Calculated properties

formula	method	remark	segregation energy relative to the same defect in bulk TaN (negative = favourable) [eV]
diffusion of the O interstitial or interstitialcy along the (10-12) twin boundary in WC-type TaN	DFT-r2SCAN	not checked against measurements	-3.31